Computed values

At the HSE06 on r2SCAN geometries level, an In atom (bonded to 6 O; 3.77 Å from the defect) at an O vacancy (charge 0; the missing O was bonded to 1 In and 3 Zn; nearest metals In at 1.8 Å, Zn at 1.9 Å, Zn at 2.1 Å, Zn at 2.7 Å and Zn at 3.7 Å) in amorphous In-Ga-Zn oxide (In:Ga:Zn = 5:1:6) (remark: such values missed their lab check, which had only other elements; a learned potential made the glass) shows a ¹¹⁵In quadrupolar coupling constant C_Q of -214 MHz.
At the HSE06 on r2SCAN geometries level, an In atom (bonded to 5 O and 1 H; to 6 O without the defect; 1.92 Å from the defect) at an O vacancy holding two H (charge 0; as two H on metals; the missing O was bonded to 4 In; nearest metals In at 2.2 Å, In at 2.2 Å, In at 2.2 Å, In at 2.4 Å and In at 3.7 Å) in amorphous In-Ga oxide (In:Ga = 3:1) (remark: such values missed their lab check, which had only other elements; a learned potential made the glass; the sign means little, as η is near 1) shows a ¹¹⁵In quadrupolar coupling constant C_Q of -206 MHz.
According to HSE06 on r2SCAN geometries, an In atom (bonded to 5 O; 2.85 Å from the defect) at interstitial H (charge +1; as a hydroxyl; nearest metals In at 2.5 Å, In at 2.6 Å, In at 2.7 Å, In at 2.8 Å and Zn at 2.9 Å) in amorphous indium zinc oxide with an atomic In:Zn ratio of 5:1 (remark: such values missed their lab check, which had only other elements; a learned potential made the glass) has a ¹¹⁵In quadrupolar coupling constant C_Q of 314 MHz.
According to HSE06 on r2SCAN geometries, an In atom (bonded to 6 O; 3.17 Å from the defect) at interstitial H (charge +1; as a hydroxyl; nearest metals Ga at 2.4 Å, In at 2.5 Å, Zn at 2.6 Å, Zn at 2.7 Å and In at 3.2 Å) in amorphous In-Ga-Zn oxide (In:Ga:Zn = 2:1:3) (remark: such values missed their lab check, which had only other elements; a learned potential made the glass; includes a lasting rearrangement of the glass) has a ¹¹⁵In quadrupolar coupling constant C_Q of -213 MHz.
According to r²SCAN, an In atom (bonded to 5 O; 3.81 Å from the defect) at an O vacancy holding one H (charge +1; as H on metal; the missing O was bonded to 1 In and 2 Ga; nearest metals Ga at 1.9 Å, Ga at 1.9 Å, In at 2.4 Å, In at 3.4 Å and Ga at 3.5 Å) in amorphous indium gallium oxide with an atomic In:Ga ratio of 1:1 (remark: such values missed their lab check, which had only other elements; a learned potential made the glass) has a ¹¹⁵In quadrupolar coupling constant C_Q of 207 MHz and a η (EFG) of 0.27.
At the HSE06 on r2SCAN geometries level, an In atom (bonded to 5 O; 3.37 Å from the defect) at an O vacancy (charge +2; the missing O was bonded to 2 In and 1 Ga; nearest metals Ga at 2.1 Å, In at 2.3 Å, In at 2.4 Å, In at 3.4 Å and In at 3.6 Å) in amorphous indium gallium oxide with an atomic In:Ga ratio of 2:1 (remark: such values missed their lab check, which had only other elements; a learned potential made the glass) shows a ¹¹⁵In quadrupolar coupling constant C_Q of 289 MHz.
At the r²SCAN level, an In atom (bonded to 5 O at 2.06 to 2.37 Å) in amorphous In-Zn oxide (In:Zn = 1:5) (defect-free, quenched sample 4) (remark: such values missed their lab check, which had only other elements; a learned potential made the glass) shows a ¹¹⁵In quadrupolar coupling constant C_Q of -257 MHz and a η (EFG) of 0.17.
At the HSE06 on r2SCAN geometries level, an In atom (bonded to 5 O; 3.84 Å from the defect) at an O vacancy with one H 2.1 Å away (charge -1; as H on metal; the missing O was bonded to 2 In and 2 Zn; the metals nearest to the vacant site are Zn at 1.7 Å, In at 2.0 Å, Zn at 2.3 Å, In at 2.6 Å and Zn at 2.6 Å) in amorphous indium zinc oxide with an atomic In:Zn ratio of 1:3 (remark: such values missed their lab check, which had only other elements; a learned potential made the glass; it may ionize in a larger cell; metals trap two of the electrons, and in HSE06 such forms are almost never as stable as charge +1) shows a ¹¹⁵In quadrupolar coupling constant C_Q of -140 MHz.
According to HSE06 on r2SCAN geometries, an In atom (bonded to 5 O at 2.10 to 2.17 Å) in a-In–Ga–Zn–O with cation ratio In:Ga:Zn = 3:1:1 (pristine structure from quench run 5) (remark: such values missed their lab check, which had only other elements; a learned potential made the glass) has a ¹¹⁵In quadrupolar coupling constant C_Q of 216 MHz.
According to HSE06 on r2SCAN geometries, an In atom (with a share of the trapped electrons; neighbours O at 2.10, 2.14, 2.21 and 2.57 Å; nearest metal Ga at 2.67 Å; 1.56 Å from the defect) at an O vacancy with one H 2.0 Å away (charge -1; as H on metal; the missing O was bonded to 1 In and 2 Ga; the metals nearest to the vacant site are Ga at 1.5 Å, In at 1.6 Å, Ga at 2.3 Å, Ga at 3.3 Å and Zn at 3.6 Å) in a-In–Ga–Zn–O with cation ratio In:Ga:Zn = 1:4:1 (remark: such values missed their lab check, which had only other elements; a learned potential made the glass; metals trap two of the electrons, and in HSE06 such forms are almost never as stable as charge +1) has a ¹¹⁵In quadrupolar coupling constant C_Q of -312 MHz and a η (EFG) of 0.43.
At the LAK on r2SCAN geometries level, an In atom (bonded to 6 O; 3.09 Å from the defect) at an O vacancy (charge +2; the missing O was bonded to 2 Ga and 1 Zn; nearest metals Ga at 1.8 Å, Zn at 1.9 Å, Ga at 2.7 Å, In at 3.1 Å and Zn at 3.1 Å) in amorphous In-Ga-Zn oxide (In:Ga:Zn = 1:3:6) (remark: such values missed their lab check, which had only other elements; a learned potential made the glass) shows a ¹¹⁵In quadrupolar coupling constant C_Q of 339 MHz.
According to r²SCAN, an In atom (bonded to 5 O; to 6 O without the defect; 2.58 Å from the defect) at an O vacancy holding one H (charge +1; as H on metal; the missing O was bonded to 2 In and 2 Zn; nearest metals Zn at 2.2 Å, Zn at 2.3 Å, In at 2.3 Å, In at 2.6 Å and In at 3.0 Å) in amorphous indium zinc oxide with an atomic In:Zn ratio of 2:1 (remark: such values missed their lab check, which had only other elements; a learned potential made the glass; the sign means little, as η is near 1) has a ¹¹⁵In quadrupolar coupling constant C_Q of 250 MHz and a η (EFG) of 0.91.